Computed values

We ran rev-vdW-DF2//r2SCAN+rVV10 on a neutral Sn atom on Ga's site in H-covered GaN(0001) with a 2×2 N-adatom reconstruction (lateral cell area of 1.05 nm²) (remark: r2SCAN+rVV10 missed its lab check; the polar slab has an unscreened field) and found that its segregation energy from the fifth atomic layer to the top atomic layer (a covered site) (negative if favourable) is -0.45 eV and its segregation energy from the fifth atomic layer to the top atomic layer (a site that bears an adatom) (negative if favourable) is -1.36 eV. When a silver dopant on a zinc site next to the hydrogen interstitial (Ag_Zn–H_i) in B4 zinc oxide (charge 0, Cs symmetry, local vibrational mode: the 2nd highest of 4, a bend or wag of H across its bond to O) is calculated with r²SCAN, the harmonic wavenumber is 728 cm-1 and the harmonic wavenumber (¹⁸O in place of ¹⁶O at an O 0.98 Å from the defect's H) is 725 cm-1. We ran rev-vdW-DF2 on CH3NHC on Cu(111) and found that its net Bader charge on the adsorbate is -0.23 e, its work function change on adsorption (one adsorbate per 0.9 nm²) is -1.15 eV and its highest harmonic wavenumber of the adsorbate is 3382 cm-1. When Ti substituting for Si at the metastable form of the coincidence interface of C54 TiSi2(001) with N-terminated TiN(111) (interfacial area of 1.38 nm² per antisite, 7:19 surface-cell matching, rotated 4.2°, strains of -3.1% and -3.6% applied to TiN, a the shortest and c the longest lattice axis) is calculated with GGA-PBEsol (remark: not checked against measurements; an idealized interface, with no sites tried inside the TiN; the clean interface may be only metastable), the segregation energy from a substitutional site in bulk TiSi2 (negative if bound) (most stable site) is -3.51 eV.